Calculated properties

Compound & System & Functional & Rise of the GeBr (at 181.19 fs) [Å] & Rise of the GeBr (at 225.19 fs) [Å] & Rise of the GeBr (at 275.79 fs) [Å] \\
\hline
clean Ge(100)-p(2×2) buckled-dimer surface after addition of 0.8 HBr per nm² & recoil ejection of GeBr from the surface, single trajectory, recoil energy 7.327 eV, whole GeBr group kicked along the outward surface normal, 3 Ge–Ge bonds to the surface, group's Ge atom 2.23 Å below the topmost atom, 1.28 nm² cell, 0 K & r2SCAN molecular dynamics & 3.51 & 4.00 & 4.51 \\